{"formula": "CoPt5", "sg": "Cmmm", "case": "(010) surface, 17.4 Å film", "xc": "DFT (LDA)", "electronic DOS in a window of about ±0.2 eV centered on the Fermi energy [states/eV per atom]": 1.484, "electron spin polarization in an energy window around E_F [%]": -29.02, "largest single-site spin moment (m_max) [Bohr magnetons]": 2.019}
{"formula": "BaGaAl", "sg": "P-6m2", "case": "(11-20) surface, 8.9 Å film", "xc": "DFT-PBEsol", "remark": "doubtful", "electronic DOS in a window of about ±0.2 eV centered on the Fermi energy [states/eV per atom]": 0.651}
{"formula": "FePt2Zn", "sg": "#123", "case": "(110) facet, 9.8 Å film", "xc": "mBEEF", "electronic DOS in a window of about ±0.2 eV centered on the Fermi energy [states/eV per atom]": 0.546, "electron spin polarization in an energy window around E_F [%]": -43.71, "largest single-site spin moment (m_max) [Bohr magnetons]": 3.376}
{"formula": "SrAuBi2", "sg": "#129", "case": "(100) facet, 9.5 Å film", "xc": "DFT-PBEsol", "electronic DOS in a window of about ±0.2 eV centered on the Fermi energy [states/eV per atom]": 0.491}
{"formula": "Ti5ZnSb2", "sg": "I4/mcm", "case": "(101) surface, 9.2 Å film", "xc": "DFT-PBEsol", "electronic DOS in a window of about ±0.2 eV centered on the Fermi energy [states/eV per atom]": 1.204}
{"formula": "MgRh3In2", "sg": "P-3m1", "case": "(10-10) surface, 7.7 Å film", "xc": "r2SCAN+D3(BJ)-ATM", "electronic DOS in a window of about ±0.2 eV centered on the Fermi energy [states/eV per atom]": 0.413}
{"formula": "Hf2Co3Ge", "case": "(10-10)-oriented film, about 9 Å thick (on the ordered crystal's own axes), with Cu for the outermost Co", "xc": "DFT-HSE06", "electronic DOS in a window of about ±0.2 eV centered on the Fermi energy [states/eV per atom]": 0.423}
{"formula": "BaCoNiP2", "sg": "#119", "case": "(100) facet, 7.6 Å film", "xc": "DFT-HSE06", "electronic DOS in a window of about ±0.2 eV centered on the Fermi energy [states/eV per atom]": 0.300}
{"formula": "MgNi2P2", "sg": "I4/mmm", "case": "(100) surface, 5.7 Å film", "xc": "DFT-PBEsol", "electronic DOS in a window of about ±0.2 eV centered on the Fermi energy [states/eV per atom]": 0.449}
{"formula": "ScFeSi", "case": "(100)-oriented film, about 10 Å thick (on the ordered crystal's own axes)", "xc": "DFT-PBEsol", "electronic DOS in a window of about ±0.2 eV centered on the Fermi energy [states/eV per atom]": 0.802, "electron spin polarization in an energy window around E_F [%]": -38.84, "largest single-site spin moment (m_max) [Bohr magnetons]": 1.553}
{"formula": "V5Ru2", "sg": "C2/m", "case": "(100) surface, 4.6 Å film", "xc": "DFT-r2SCAN", "electronic DOS in a window of about ±0.2 eV centered on the Fermi energy [states/eV per atom]": 1.409}
{"formula": "Sc2NbSi2", "sg": "#127", "case": "(101) facet, 13.0 Å film", "xc": "DFT-HSE06", "electronic DOS in a window of about ±0.2 eV centered on the Fermi energy [states/eV per atom]": 0.521}
{"formula": "MgPt2Zn2Ga2", "sg": "#166", "case": "(11-20) facet, 4.3 Å film", "xc": "DFT-r2SCAN", "electronic DOS in a window of about ±0.2 eV centered on the Fermi energy [states/eV per atom]": 0.448}
{"formula": "La5FeAg2", "sg": "#55", "case": "(010) facet, 12.2 Å film", "xc": "vdW-DF3-opt2", "electronic DOS in a window of about ±0.2 eV centered on the Fermi energy [states/eV per atom]": 0.960}
{"formula": "CaZr4Zn5", "sg": "P4/mmm", "case": "(101) surface, 9.9 Å film", "xc": "OFR2", "electronic DOS in a window of about ±0.2 eV centered on the Fermi energy [states/eV per atom]": 0.894}
{"formula": "Fe4Co", "sg": "Fmmm", "case": "(010) surface, 5.9 Å film", "xc": "optB88-vdW", "electronic DOS in a window of about ±0.2 eV centered on the Fermi energy [states/eV per atom]": 1.014, "electron spin polarization in an energy window around E_F [%]": -40.58, "largest single-site spin moment (m_max) [Bohr magnetons]": 2.723}